DFT results

Crystal; Symmetry; Method; Result
Ca₃In₄Al₂; C2/m; r2SCAN meta-GGA; "unscreened intraband plasma energy 3.24 eV; minimum principal-axis bare plasma energy ħω_p,min 2.72 eV; lowest volume plasmon energy Ep 12.05 eV; plasmonic quality factor −ε1/ε2 at 633 nm 0.04; solar absorptance of an opaque sample 41 %; fraction of daylight transmitted by a 10-nm-thick film 19 %"
MnGa₂; P4/mmm; r2SCAN meta-GGA; "unscreened intraband plasma energy 4.11 eV; minimum principal-axis bare plasma energy ħω_p,min 4.01 eV; lowest volume plasmon energy Ep 15.10 eV; solar absorptance of an opaque sample 52 %; fraction of daylight transmitted by a 10-nm-thick film 27 %; bandwidth of hyperbolic dispersion 0.00 eV"
Nb6MoPt; I4/mmm; r2SCAN meta-GGA; "unscreened intraband plasma energy 4.95 eV; minimum principal-axis bare plasma energy ħω_p,min 4.34 eV; lowest volume plasmon energy Ep 11.99 eV; plasmonic quality factor −ε1/ε2 at 633 nm 0.33; solar absorptance of an opaque sample 32 %; fraction of daylight transmitted by a 10-nm-thick film 16 %"
Ba₄AgZn; P4/mmm; r2SCAN+rVV10; "unscreened intraband plasma energy 2.76 eV; minimum principal-axis bare plasma energy ħω_p,min 1.97 eV; lowest volume plasmon energy Ep 7.75 eV; plasmonic quality factor −ε1/ε2 at 633 nm 0.51; solar absorptance of an opaque sample 45 %; fraction of daylight transmitted by a 10-nm-thick film 47 %"
Ba₂Ga₃Si; P6̄m2; r2SCAN meta-GGA; "unscreened intraband plasma energy 3.21 eV; minimum principal-axis bare plasma energy ħω_p,min 1.20 eV; lowest volume plasmon energy Ep 11.04 eV; solar absorptance of an opaque sample 56 %; fraction of daylight transmitted by a 10-nm-thick film 34 %; bandwidth of hyperbolic dispersion 0.00 eV"
NbMnIrGa; F4̄3m; r2SCAN meta-GGA; "unscreened intraband plasma energy 2.68 eV; lowest volume plasmon energy Ep 16.24 eV; solar absorptance of an opaque sample 47 %; fraction of daylight transmitted by a 10-nm-thick film 19 %; average interband ε₂ between 800 and 2500 nm 30"
Sc₂RhSi; Amm2; r2SCAN meta-GGA; "unscreened intraband plasma energy 3.25 eV; minimum principal-axis bare plasma energy ħω_p,min 2.30 eV; lowest volume plasmon energy Ep 14.71 eV; plasmonic quality factor −ε1/ε2 at 633 nm 0.10; solar absorptance of an opaque sample 42 %; fraction of daylight transmitted by a 10-nm-thick film 28 %"
LaRh2AsP; P4/nmm; r2SCAN meta-GGA; "unscreened intraband plasma energy 3.50 eV; minimum principal-axis bare plasma energy ħω_p,min 2.32 eV; lowest volume plasmon energy Ep 16.71 eV; solar absorptance of an opaque sample 47 %; fraction of daylight transmitted by a 10-nm-thick film 33 %; bandwidth of hyperbolic dispersion 0.00 eV"